Relaxed structures from a DFT study of F at the Σ3 (111)[1-10] symmetric tilt grain boundary in fcc Al

They can include metastable forms and reference structures, such as a clean host or a free molecule. Learned potentials proposed many of the starting structures, and made any amorphous part.

A periodic cell (143 Al and 1 F atoms), relaxed in r2SCAN with the first 12 atoms held:
144
Lattice="8.4739 4.8924 0 -8.4739 4.8924 0 0 0 27.7267" pbc="T T T"
Al -2.119 1.224 0
Al 0.706 1.223 0
Al -6.356 3.67 0
Al -3.531 3.669 0
Al -0.706 3.669 0
Al 2.118 3.669 0
Al 4.943 3.669 0
Al -4.943 6.116 0
Al -2.118 6.116 0
Al 0.706 6.116 0
Al 3.531 6.116 0
Al -0.706 8.562 0
Al -0.705 0.415 2.32
Al -4.941 2.863 2.319
Al -2.118 2.864 2.319
Al 0.709 2.861 2.319
Al 3.534 2.864 2.32
Al -6.353 5.31 2.322
Al -3.527 5.311 2.32
Al -0.706 5.311 2.321
Al 2.122 5.309 2.319
Al 4.947 5.309 2.321
Al -2.116 7.759 2.319
Al 0.706 7.755 2.319
Al -3.523 2.057 4.621
Al -0.7 2.055 4.62
Al 2.13 2.059 4.617
Al -7.76 4.502 4.616
Al -4.932 4.499 4.62
Al -2.114 4.501 4.617
Al 0.712 4.5 4.617
Al 3.537 4.501 4.618
Al 6.364 4.502 4.62
Al -3.523 6.95 4.614
Al 2.126 6.947 4.619
Al -0.703 6.952 4.617
Al -2.112 1.248 6.93
Al 0.722 1.247 6.914
Al -6.347 3.693 6.924
Al -3.526 3.7 6.947
Al -0.697 3.69 6.925
Al 2.129 3.691 6.932
Al 4.948 3.692 6.923
Al -4.934 6.134 6.922
Al -2.116 6.135 6.923
Al 0.706 6.137 6.913
Al 3.538 6.142 6.926
Al -0.702 8.584 6.933
Al -0.664 0.455 9.204
Al -4.938 2.88 9.244
Al -2.113 2.879 9.246
Al 0.71 2.887 9.226
Al 3.535 2.871 9.234
Al -6.33 5.328 9.23
Al -0.716 5.327 9.233
Al 2.092 5.346 9.205
Al 4.947 5.315 9.24
Al -2.109 7.76 9.234
Al 0.716 7.778 9.226
Al -3.525 5.36 9.284
Al -3.52 2.033 11.538
Al -0.674 2.09 11.537
Al 2.145 2.057 11.537
Al -7.717 4.52 11.533
Al 0.677 4.519 11.535
Al 3.408 4.543 11.47
Al 6.498 4.544 11.474
Al -0.707 6.945 11.537
Al 2.108 6.981 11.538
Al -4.902 4.544 11.552
Al -2.137 4.544 11.552
F 4.955 3.532 12.084
Al 0.711 1.212 13.876
Al -3.518 3.652 13.865
Al -0.688 3.656 13.871
Al 2.134 3.653 13.874
Al -4.938 6.097 13.873
Al -2.096 6.1 13.876
Al 0.729 6.106 13.873
Al 3.548 6.089 13.863
Al 6.367 6.089 13.862
Al -0.697 8.545 13.876
Al 2.126 8.552 13.873
Al 4.96 3.623 14.026
Al -0.697 2.018 16.195
Al 2.127 2.014 16.198
Al -4.931 4.467 16.19
Al -2.104 4.467 16.188
Al 0.728 4.466 16.199
Al 3.537 4.47 16.238
Al 6.38 4.47 16.239
Al -3.517 6.896 16.248
Al -0.688 6.908 16.197
Al 2.134 6.912 16.195
Al 4.957 6.914 16.191
Al 0.712 9.358 16.198
Al -2.109 2.839 18.5
Al 0.717 2.842 18.501
Al 3.539 2.837 18.515
Al -6.344 5.284 18.499
Al -3.521 5.275 18.514
Al -0.696 5.286 18.497
Al 2.123 5.289 18.512
Al 4.956 5.29 18.509
Al 7.785 5.288 18.509
Al -2.102 7.729 18.514
Al 0.718 7.733 18.5
Al 3.542 7.731 18.499
Al 0.718 1.212 20.809
Al -3.523 3.655 20.811
Al -0.698 3.661 20.808
Al 2.126 3.66 20.811
Al 4.952 3.659 20.806
Al -4.936 6.103 20.81
Al -2.111 6.103 20.81
Al 0.712 6.106 20.81
Al 3.539 6.105 20.811
Al 6.366 6.106 20.809
Al -0.695 8.553 20.81
Al 2.128 8.553 20.808
Al -0.7 2.03 23.113
Al 2.126 2.031 23.114
Al -4.936 4.477 23.114
Al -2.114 4.476 23.113
Al 0.711 4.477 23.114
Al 3.536 4.476 23.113
Al 6.36 4.477 23.113
Al -3.527 6.923 23.111
Al -0.702 6.923 23.115
Al 2.125 6.924 23.113
Al 4.947 6.923 23.113
Al 0.711 9.37 23.114
Al -2.116 2.847 25.411
Al 0.707 2.849 25.409
Al 3.534 2.848 25.409
Al -6.353 5.293 25.41
Al -3.528 5.295 25.41
Al -0.702 5.293 25.41
Al 2.119 5.295 25.409
Al 4.944 5.295 25.413
Al 7.77 5.295 25.41
Al -2.117 7.739 25.411
Al 0.709 7.741 25.411
Al 3.532 7.743 25.409

A periodic cell (143 Al and 1 F atoms), relaxed in r2SCAN with the first 12 atoms held:
144
Lattice="8.4739 4.8924 0 -8.4739 4.8924 0 0 0 27.7267" pbc="T T T"
Al -2.119 1.224 0
Al 0.706 1.223 0
Al -6.356 3.67 0
Al -3.531 3.669 0
Al -0.706 3.669 0
Al 2.118 3.669 0
Al 4.943 3.669 0
Al -4.943 6.116 0
Al -2.118 6.116 0
Al 0.706 6.116 0
Al 3.531 6.116 0
Al -0.706 8.562 0
Al -2.122 2.851 2.32
Al 0.704 2.853 2.319
Al 3.529 2.854 2.32
Al -6.358 5.299 2.321
Al -3.531 5.299 2.319
Al -0.711 5.298 2.319
Al 2.114 5.299 2.32
Al 4.938 5.297 2.319
Al 7.764 5.296 2.319
Al -2.122 7.744 2.321
Al 0.701 7.745 2.319
Al 3.529 7.745 2.319
Al -0.708 2.037 4.617
Al 2.118 2.039 4.615
Al -7.767 4.485 4.619
Al -4.943 4.484 4.615
Al -2.121 4.485 4.618
Al 0.702 4.486 4.616
Al 3.529 4.482 4.618
Al 6.357 4.482 4.618
Al -3.529 6.932 4.615
Al -0.708 6.934 4.619
Al 2.116 6.93 4.617
Al 4.942 6.927 4.616
Al 0.7 1.223 6.931
Al -3.537 3.66 6.92
Al -0.711 3.667 6.929
Al 2.107 3.669 6.92
Al 4.941 3.667 6.918
Al -4.952 6.111 6.91
Al -2.122 6.115 6.918
Al 0.701 6.116 6.931
Al 3.526 6.112 6.929
Al 6.353 6.111 6.931
Al -0.707 8.561 6.925
Al 2.115 8.557 6.931
Al -2.12 2.852 9.24
Al 0.704 2.854 9.241
Al 3.514 2.856 9.196
Al -6.367 5.294 9.228
Al -3.537 5.285 9.196
Al -0.711 5.298 9.241
Al 2.116 5.3 9.24
Al 4.939 5.297 9.241
Al 7.764 5.294 9.242
Al -2.12 7.746 9.214
Al 0.699 7.746 9.242
Al 3.529 7.745 9.241
Al -3.573 6.907 11.434
Al -0.704 2.037 11.541
Al 2.121 2.029 11.54
Al -4.951 4.492 11.54
Al 0.704 4.494 11.539
Al 2.118 6.934 11.541
Al 4.949 6.925 11.539
Al -2.13 4.494 11.552
Al 3.533 4.47 11.552
Al 6.344 4.472 11.554
Al -0.723 6.928 11.554
Al 0.704 9.376 11.553
F -3.667 6.853 13.488
Al 0.775 1.244 13.865
Al -2.069 1.28 13.872
Al -6.304 3.719 13.865
Al -3.521 3.658 13.864
Al -0.663 3.665 13.87
Al 2.113 3.683 13.864
Al 4.965 3.84 13.912
Al -1.959 6.05 13.912
Al 0.78 6.13 13.872
Al 3.548 6.155 13.87
Al -0.682 8.576 13.872
Al -3.496 2.046 16.194
Al 2.186 2.049 16.157
Al -0.665 2.054 16.194
Al -7.73 4.507 16.177
Al -4.9 4.538 16.157
Al -2.111 4.505 16.189
Al 0.73 4.511 16.194
Al 3.552 4.481 16.189
Al 6.394 4.5 16.196
Al -0.674 6.957 16.196
Al 2.152 6.959 16.194
Al -3.493 6.953 16.343
Al -0.672 0.425 18.498
Al -4.913 2.873 18.487
Al -2.088 2.866 18.497
Al 0.738 2.87 18.487
Al 3.546 2.877 18.534
Al -6.325 5.318 18.492
Al -3.503 5.302 18.534
Al -0.68 5.317 18.494
Al 2.144 5.321 18.497
Al 4.97 5.314 18.494
Al -2.075 7.772 18.522
Al 0.738 7.768 18.498
Al -2.096 1.235 20.802
Al 0.732 1.238 20.803
Al -6.33 3.684 20.803
Al -3.508 3.674 20.813
Al -0.682 3.683 20.803
Al 2.134 3.687 20.813
Al 4.967 3.684 20.81
Al -4.926 6.126 20.817
Al -2.094 6.129 20.81
Al 0.728 6.129 20.802
Al 3.554 6.13 20.803
Al -0.679 8.578 20.815
Al -3.519 2.046 23.112
Al -0.692 2.047 23.11
Al 2.132 2.047 23.115
Al -7.751 4.495 23.111
Al -4.929 4.493 23.115
Al -2.107 4.492 23.111
Al 0.719 4.492 23.112
Al 3.543 4.491 23.111
Al 6.371 4.492 23.114
Al -3.517 6.939 23.115
Al -0.692 6.941 23.114
Al 2.133 6.939 23.11
Al -0.7 0.411 25.41
Al -4.937 2.857 25.41
Al -2.11 2.858 25.408
Al 0.712 2.858 25.409
Al 3.536 2.857 25.41
Al -6.348 5.305 25.409
Al -3.525 5.303 25.411
Al -0.701 5.303 25.41
Al 2.126 5.306 25.408
Al 4.948 5.303 25.41
Al -2.112 7.75 25.409
Al 0.712 7.751 25.41

A periodic cell (144 Al and 1 F atoms), relaxed in r2SCAN with the first 12 atoms held:
145
Lattice="8.4739 4.8924 0 -8.4739 4.8924 0 0 0 27.7267" pbc="T T T"
Al -2.119 1.224 0
Al 0.706 1.223 0
Al -6.356 3.67 0
Al -3.531 3.669 0
Al -0.706 3.669 0
Al 2.118 3.669 0
Al 4.943 3.669 0
Al -4.943 6.116 0
Al -2.118 6.116 0
Al 0.706 6.116 0
Al 3.531 6.116 0
Al -0.706 8.562 0
Al -0.703 0.41 2.315
Al -4.941 2.856 2.316
Al -2.114 2.854 2.318
Al 0.71 2.854 2.315
Al 3.531 2.854 2.317
Al -6.354 5.304 2.315
Al -3.53 5.301 2.314
Al -0.703 5.301 2.316
Al 2.119 5.301 2.314
Al 4.945 5.3 2.315
Al -2.117 7.748 2.315
Al 0.709 7.75 2.318
Al -3.522 2.043 4.611
Al -0.697 2.042 4.613
Al 2.127 2.043 4.614
Al -7.76 4.491 4.613
Al -4.938 4.492 4.606
Al -2.11 4.49 4.611
Al 0.716 4.486 4.606
Al 3.539 4.488 4.61
Al 6.368 4.492 4.604
Al -3.523 6.937 4.61
Al -0.698 6.936 4.611
Al 2.127 6.936 4.611
Al -2.107 1.23 6.915
Al 0.712 1.227 6.932
Al -6.349 3.674 6.913
Al -3.534 3.682 6.902
Al -0.699 3.673 6.913
Al 2.129 3.672 6.914
Al 4.965 3.682 6.901
Al -4.935 6.123 6.914
Al -2.109 6.123 6.915
Al 0.715 6.106 6.902
Al 3.542 6.12 6.915
Al -0.694 8.569 6.915
Al -0.696 0.413 9.239
Al -4.955 2.86 9.223
Al -2.16 2.888 9.178
Al 0.713 2.858 9.241
Al 3.592 2.889 9.179
Al -6.348 5.305 9.241
Al -3.535 5.322 9.222
Al -0.707 5.287 9.223
Al 2.136 5.286 9.222
Al 4.967 5.322 9.221
Al 0.715 7.693 9.178
Al -2.088 7.756 9.221
Al -3.582 2.081 11.538
Al -0.904 2.169 11.451
Al 2.343 2.168 11.456
Al -4.958 4.508 11.539
Al -2.169 4.534 11.537
Al 0.719 4.46 11.539
Al 3.61 4.532 11.537
Al 6.402 4.511 11.541
Al -0.695 6.865 11.538
Al 2.136 6.863 11.537
Al -3.451 6.976 11.537
Al 0.72 9.141 11.451
F 0.718 1.23 12.161
Al -2.101 1.238 13.884
Al -6.345 3.679 13.885
Al -3.527 3.686 13.88
Al -0.693 3.674 13.885
Al 2.141 3.674 13.885
Al 4.973 3.687 13.885
Al -4.928 6.133 13.885
Al -2.103 6.127 13.884
Al 0.723 6.11 13.88
Al 3.549 6.123 13.884
Al -0.685 8.569 13.884
Al 0.728 1.236 14.162
Al -3.514 2.049 16.208
Al -4.926 4.493 16.212
Al -2.105 4.493 16.207
Al 0.722 4.496 16.212
Al 3.548 4.492 16.208
Al 6.367 4.492 16.213
Al -3.516 6.942 16.208
Al -0.689 6.94 16.208
Al 2.132 6.938 16.207
Al -0.717 2.061 16.288
Al 2.163 2.064 16.289
Al 0.72 9.357 16.288
Al -0.699 0.412 18.536
Al -4.933 2.86 18.512
Al -2.12 2.869 18.534
Al 0.719 2.869 18.537
Al 3.557 2.869 18.532
Al -6.336 5.304 18.537
Al -3.519 5.309 18.513
Al -0.696 5.306 18.512
Al 2.132 5.306 18.513
Al 4.955 5.309 18.514
Al 0.719 7.738 18.534
Al -2.105 7.752 18.514
Al -2.111 1.23 20.825
Al 0.715 1.228 20.823
Al -6.346 3.673 20.825
Al -3.526 3.678 20.824
Al -0.699 3.676 20.825
Al 2.132 3.676 20.824
Al 4.957 3.677 20.823
Al -4.931 6.124 20.824
Al -2.108 6.121 20.819
Al 0.716 6.116 20.824
Al 3.541 6.122 20.819
Al -0.697 8.565 20.825
Al -3.525 2.044 23.123
Al -0.7 2.042 23.121
Al 2.126 2.043 23.121
Al -7.762 4.488 23.121
Al -4.938 4.489 23.123
Al -2.113 4.49 23.122
Al 0.712 4.487 23.123
Al 3.538 4.487 23.123
Al 6.363 4.489 23.123
Al -3.525 6.936 23.123
Al -0.699 6.934 23.123
Al 2.126 6.934 23.122
Al -0.703 0.409 25.415
Al -4.94 2.854 25.414
Al -2.116 2.856 25.413
Al 0.707 2.854 25.416
Al 3.533 2.856 25.413
Al -6.354 5.301 25.416
Al -3.529 5.303 25.416
Al -0.704 5.303 25.414
Al 2.122 5.301 25.416
Al 4.946 5.302 25.414
Al -2.115 7.748 25.414
Al 0.709 7.747 25.413

A periodic cell (144 Al and 1 F atoms), relaxed in r2SCAN with the first 12 atoms held:
145
Lattice="8.4739 4.8924 0 -8.4739 4.8924 0 0 0 27.7267" pbc="T T T"
Al -2.119 1.224 0
Al 0.706 1.223 0
Al -6.356 3.67 0
Al -3.531 3.669 0
Al -0.706 3.669 0
Al 2.118 3.669 0
Al 4.943 3.669 0
Al -4.943 6.116 0
Al -2.118 6.116 0
Al 0.706 6.116 0
Al 3.531 6.116 0
Al -0.706 8.562 0
Al -0.702 0.41 2.317
Al -4.94 2.857 2.321
Al -2.116 2.859 2.313
Al 0.71 2.856 2.317
Al 3.536 2.854 2.313
Al -6.352 5.302 2.321
Al -3.527 5.302 2.322
Al -0.704 5.303 2.317
Al 2.122 5.303 2.317
Al 4.947 5.303 2.317
Al -2.115 7.747 2.317
Al 0.712 7.75 2.311
Al -3.524 2.043 4.612
Al 2.126 2.042 4.613
Al -0.709 2.053 4.601
Al -7.756 4.493 4.614
Al -4.936 4.489 4.63
Al -2.11 4.495 4.613
Al 0.715 4.493 4.612
Al 3.541 4.476 4.601
Al 6.367 4.489 4.612
Al -3.518 6.933 4.613
Al -0.684 6.944 4.6
Al 2.131 6.937 4.614
Al -2.126 1.228 6.92
Al 0.668 1.257 6.881
Al -6.348 3.674 6.937
Al -3.519 3.67 6.936
Al -0.706 3.691 6.92
Al 2.118 3.661 6.92
Al 4.962 3.659 6.92
Al -4.936 6.126 6.936
Al 0.734 6.124 6.92
Al 3.541 6.066 6.881
Al -2.059 6.15 6.88
Al -0.685 8.582 6.92
Al -0.763 0.446 9.246
Al 3.539 2.831 9.242
Al -2.135 2.873 9.242
Al 0.652 2.901 9.246
Al 2.123 5.232 9.246
Al 4.956 5.23 9.246
Al -0.63 5.339 9.245
Al -6.561 5.427 9.164
Al -3.305 5.431 9.164
Al 3.538 7.505 9.164
Al -2.047 7.794 9.245
Al 0.744 7.768 9.245
F -4.93 4.493 9.808
Al -3.528 2.045 11.564
Al 2.125 2.039 11.565
Al -0.71 2.057 11.565
Al -7.75 4.503 11.564
Al -2.107 4.505 11.565
Al 0.719 4.494 11.571
Al 3.544 4.473 11.565
Al 6.369 4.492 11.571
Al -3.508 6.931 11.565
Al 2.143 6.938 11.564
Al -0.673 6.951 11.567
Al -4.927 4.494 11.845
Al -2.103 1.23 13.897
Al 0.718 1.235 13.9
Al -0.69 3.681 13.898
Al 2.131 3.68 13.897
Al 4.961 3.678 13.898
Al -2.096 6.129 13.902
Al 0.723 6.125 13.9
Al 3.547 6.12 13.9
Al -0.689 8.572 13.9
Al -3.488 3.666 13.972
Al -4.925 6.155 13.972
Al 2.109 8.557 13.974
Al -3.517 2.036 16.239
Al -0.696 2.05 16.221
Al 2.123 2.052 16.239
Al -7.762 4.501 16.239
Al -2.094 4.499 16.238
Al 0.721 4.494 16.221
Al 3.546 4.488 16.221
Al 6.37 4.493 16.22
Al -3.506 6.945 16.238
Al -0.685 6.943 16.222
Al 2.135 6.929 16.239
Al -4.929 4.493 16.256
Al -0.697 0.417 18.524
Al -4.932 2.856 18.527
Al -2.108 2.86 18.523
Al 0.715 2.862 18.523
Al 3.541 2.861 18.523
Al -6.348 5.309 18.527
Al -3.518 5.308 18.526
Al -0.694 5.311 18.523
Al 2.131 5.303 18.524
Al 4.954 5.304 18.523
Al -2.103 7.752 18.523
Al 0.717 7.753 18.524
Al -2.11 1.228 20.824
Al 0.714 1.228 20.825
Al -6.347 3.674 20.823
Al -3.525 3.675 20.823
Al -0.699 3.677 20.823
Al 2.127 3.675 20.824
Al 4.953 3.672 20.823
Al -4.936 6.119 20.823
Al -2.11 6.121 20.823
Al 0.717 6.122 20.824
Al 3.539 6.12 20.824
Al -0.696 8.569 20.824
Al -3.526 2.042 23.122
Al -0.701 2.041 23.123
Al 2.124 2.042 23.122
Al -7.763 4.487 23.123
Al -4.939 4.487 23.125
Al -2.114 4.487 23.122
Al 0.711 4.489 23.123
Al 3.535 4.489 23.123
Al 6.361 4.487 23.123
Al -3.526 6.934 23.122
Al -0.702 6.934 23.121
Al 2.122 6.935 23.123
Al -0.705 0.409 25.412
Al -4.94 2.855 25.416
Al -2.117 2.855 25.416
Al 0.707 2.855 25.414
Al 3.532 2.855 25.416
Al -6.353 5.303 25.416
Al -3.53 5.301 25.418
Al -0.706 5.301 25.414
Al 2.12 5.301 25.412
Al 4.944 5.301 25.414
Al -2.118 7.746 25.414
Al 0.707 7.747 25.414

A periodic cell (144 Al and 1 F atoms), relaxed in r2SCAN with the first 12 atoms held:
145
Lattice="8.4739 4.8924 0 -8.4739 4.8924 0 0 0 27.7267" pbc="T T T"
Al -2.119 1.224 0
Al 0.706 1.223 0
Al -6.356 3.67 0
Al -3.531 3.669 0
Al -0.706 3.669 0
Al 2.118 3.669 0
Al 4.943 3.669 0
Al -4.943 6.116 0
Al -2.118 6.116 0
Al 0.706 6.116 0
Al 3.531 6.116 0
Al -0.706 8.562 0
Al -0.706 0.411 2.315
Al -4.941 2.855 2.315
Al -2.121 2.858 2.316
Al 0.708 2.856 2.315
Al 3.537 2.856 2.315
Al -6.352 5.302 2.314
Al -3.526 5.305 2.315
Al -0.705 5.301 2.318
Al 2.121 5.296 2.316
Al 4.944 5.301 2.318
Al -2.113 7.75 2.319
Al 0.709 7.745 2.315
Al -3.524 2.043 4.62
Al -0.71 2.048 4.602
Al 2.128 2.049 4.597
Al -7.764 4.487 4.6
Al -4.929 4.488 4.596
Al -2.111 4.493 4.619
Al 0.713 4.489 4.62
Al 3.542 4.487 4.619
Al 6.364 4.494 4.621
Al -3.509 6.944 4.603
Al -0.694 6.934 4.621
Al 2.125 6.923 4.602
Al -2.105 1.226 6.932
Al 0.689 1.242 6.861
Al -3.515 3.671 6.93
Al -0.696 3.676 6.933
Al 2.128 3.682 6.93
Al 4.951 3.673 6.931
Al -4.91 6.135 6.861
Al -2.112 6.12 6.931
Al 0.716 6.125 6.932
Al 3.542 6.121 6.933
Al 2.126 8.537 6.861
Al -0.703 8.564 6.926
Al -6.35 5.303 8.977
Al -2.092 2.85 9.249
Al -4.925 2.866 9.249
Al 0.726 2.863 9.249
Al 3.53 2.864 9.25
Al -3.523 5.294 9.25
Al -0.696 5.307 9.245
Al 2.128 5.325 9.249
Al 4.955 5.306 9.245
Al 7.778 5.293 9.249
Al -2.128 7.741 9.246
Al 0.705 7.759 9.249
F -6.345 5.305 10.958
Al -3.45 2.005 11.569
Al -0.662 2.032 11.57
Al -2.036 4.457 11.569
Al 6.301 4.458 11.57
Al 0.717 4.572 11.569
Al 3.548 4.57 11.569
Al -3.548 6.921 11.568
Al -0.757 6.898 11.57
Al 2.135 6.972 11.57
Al 2.133 2.295 11.665
Al -4.715 4.369 11.664
Al 0.507 9.262 11.663
Al -2.09 1.215 13.911
Al 0.727 1.233 13.89
Al -6.337 3.682 13.89
Al -0.669 3.679 13.911
Al 4.939 3.676 13.911
Al -4.931 6.123 13.889
Al -2.115 6.109 13.912
Al 0.713 6.144 13.912
Al 3.558 6.143 13.911
Al -3.465 3.651 13.954
Al 2.136 3.735 13.954
Al -0.74 8.543 13.955
Al -3.513 2.042 16.241
Al -0.69 2.045 16.227
Al 2.137 2.048 16.217
Al -7.755 4.492 16.218
Al -4.926 4.496 16.217
Al -2.096 4.495 16.242
Al 0.718 4.499 16.241
Al 3.551 4.499 16.242
Al 6.362 4.493 16.242
Al -3.519 6.938 16.226
Al -0.696 6.932 16.242
Al 2.132 6.942 16.227
Al -0.691 0.412 18.523
Al -4.932 2.865 18.523
Al -2.104 2.859 18.526
Al 0.721 2.858 18.523
Al 3.54 2.859 18.522
Al -6.345 5.306 18.52
Al -3.522 5.306 18.522
Al -0.694 5.308 18.531
Al 2.131 5.31 18.526
Al 4.956 5.308 18.531
Al -2.111 7.751 18.528
Al 0.718 7.757 18.523
Al -2.107 1.229 20.826
Al 0.716 1.227 20.825
Al -6.348 3.676 20.825
Al -3.523 3.675 20.823
Al -0.694 3.673 20.825
Al 2.127 3.673 20.823
Al 4.951 3.673 20.825
Al -4.936 6.12 20.826
Al -2.111 6.121 20.825
Al 0.717 6.123 20.826
Al 3.54 6.124 20.825
Al -0.696 8.568 20.824
Al -3.524 2.042 23.123
Al -0.7 2.041 23.123
Al 2.122 2.042 23.122
Al -7.762 4.488 23.121
Al -4.939 4.486 23.122
Al -2.113 4.488 23.123
Al 0.712 4.489 23.123
Al 3.536 4.488 23.123
Al 6.362 4.488 23.123
Al -3.526 6.934 23.124
Al -0.7 6.935 23.123
Al 2.124 6.935 23.123
Al -0.705 0.409 25.414
Al -4.942 2.855 25.416
Al -2.116 2.855 25.414
Al 0.708 2.855 25.416
Al 3.534 2.856 25.415
Al -6.353 5.302 25.41
Al -3.528 5.303 25.415
Al -0.704 5.302 25.414
Al 2.121 5.301 25.414
Al 4.945 5.301 25.414
Al -2.117 7.748 25.415
Al 0.708 7.747 25.414

A periodic cell (144 Al and 1 F atoms), relaxed in r2SCAN with the first 12 atoms held:
145
Lattice="8.4739 4.8924 0 -8.4739 4.8924 0 0 0 27.7267" pbc="T T T"
Al -2.119 1.224 0
Al 0.706 1.223 0
Al -6.356 3.67 0
Al -3.531 3.669 0
Al -0.706 3.669 0
Al 2.118 3.669 0
Al 4.943 3.669 0
Al -4.943 6.116 0
Al -2.118 6.116 0
Al 0.706 6.116 0
Al 3.531 6.116 0
Al -0.706 8.562 0
Al -0.703 0.41 2.312
Al -4.941 2.854 2.315
Al -2.117 2.855 2.314
Al 0.711 2.857 2.313
Al 3.534 2.856 2.315
Al -6.351 5.303 2.313
Al -3.529 5.302 2.313
Al -0.705 5.302 2.315
Al 2.121 5.301 2.313
Al 4.944 5.301 2.314
Al -2.118 7.747 2.314
Al 0.708 7.748 2.314
Al -3.524 2.042 4.611
Al -0.698 2.045 4.603
Al 2.127 2.044 4.603
Al -7.759 4.489 4.603
Al -4.936 4.49 4.605
Al -2.116 4.493 4.605
Al 0.714 4.489 4.605
Al 3.541 4.489 4.605
Al 6.366 4.491 4.607
Al -3.523 6.938 4.605
Al -0.7 6.936 4.611
Al 2.126 6.93 4.605
Al -2.109 1.231 6.914
Al 0.708 1.224 6.899
Al -3.525 3.675 6.915
Al -0.71 3.68 6.897
Al 2.128 3.68 6.896
Al 4.965 3.682 6.898
Al -4.929 6.119 6.897
Al -2.112 6.124 6.913
Al 0.714 6.118 6.915
Al 3.541 6.118 6.913
Al -0.695 8.567 6.914
Al 2.126 8.554 6.897
Al -0.694 0.415 9.227
Al -4.935 2.854 9.22
Al -2.114 2.863 9.22
Al 0.688 2.871 9.159
Al 3.565 2.874 9.158
Al -6.35 5.276 9.159
Al -3.525 5.309 9.226
Al -0.702 5.307 9.22
Al 2.129 5.302 9.226
Al 4.958 5.306 9.219
Al 0.716 7.747 9.22
Al -2.106 7.757 9.219
Al 2.129 2.045 11.275
Al -3.515 2.046 11.52
Al -0.68 2.049 11.529
Al -7.746 4.503 11.529
Al -4.938 4.505 11.531
Al -2.097 4.49 11.528
Al 0.726 4.48 11.531
Al 3.54 4.481 11.53
Al 6.362 4.489 11.527
Al -3.53 6.942 11.53
Al -0.692 6.942 11.52
Al 2.133 6.947 11.528
Al 0.455 1.079 13.862
F 2.128 2.045 13.874
Al -3.439 3.627 13.871
Al -6.339 3.691 13.869
Al -0.68 3.674 13.869
Al 4.946 3.671 13.868
Al 2.139 3.984 13.869
Al -4.66 5.976 13.869
Al -2.017 6.088 13.871
Al 6.287 6.087 13.872
Al 0.715 6.217 13.871
Al 3.557 6.218 13.872
Al -0.766 8.518 13.872
Al -3.516 2.045 16.217
Al -0.679 2.048 16.204
Al -7.747 4.505 16.203
Al -4.937 4.507 16.206
Al -2.096 4.489 16.209
Al 0.728 4.48 16.206
Al 3.54 4.481 16.206
Al 6.365 4.49 16.209
Al -3.53 6.941 16.206
Al -0.693 6.941 16.217
Al 2.133 6.949 16.209
Al 2.138 2.05 16.459
Al -0.692 0.416 18.509
Al -4.932 2.857 18.514
Al -2.11 2.865 18.514
Al -3.521 5.311 18.509
Al -0.698 5.309 18.514
Al 2.132 5.304 18.509
Al 4.959 5.308 18.516
Al 0.719 7.749 18.514
Al -2.104 7.757 18.516
Al 0.694 2.873 18.576
Al 3.57 2.877 18.575
Al -6.345 5.28 18.576
Al -2.108 1.231 20.819
Al 0.709 1.225 20.835
Al -3.523 3.677 20.818
Al -0.709 3.683 20.836
Al 2.13 3.682 20.835
Al 4.965 3.682 20.836
Al -4.927 6.12 20.835
Al -2.111 6.123 20.819
Al 0.716 6.119 20.818
Al 3.541 6.119 20.819
Al -0.694 8.567 20.819
Al 2.128 8.553 20.836
Al -3.526 2.042 23.119
Al -0.701 2.043 23.127
Al 2.123 2.041 23.126
Al -7.762 4.487 23.127
Al -4.94 4.488 23.127
Al -2.118 4.49 23.125
Al 0.71 4.486 23.127
Al 3.539 4.489 23.126
Al 6.365 4.491 23.124
Al -3.523 6.937 23.126
Al -0.7 6.934 23.119
Al 2.123 6.93 23.125
Al -0.704 0.409 25.417
Al -4.941 2.855 25.414
Al -2.118 2.855 25.416
Al 0.708 2.855 25.416
Al 3.533 2.855 25.415
Al -6.354 5.302 25.416
Al -3.53 5.301 25.417
Al -0.704 5.302 25.414
Al 2.119 5.301 25.417
Al 4.945 5.3 25.416
Al -2.118 7.748 25.416
Al 0.707 7.747 25.416
